Task: estimate the GLLB-SC result for Rb3Ag3As2 in R-3m.
Answer: calculated excess of the least direct gap over the band gap in GLLB-SC 0.09 eV